Compound & Space group & Theory & Theoretical smallest direct gap [eV] \\
\hline
Ca2MgS3 & P-3m1 & PBE0-1/3 & 5.793 \\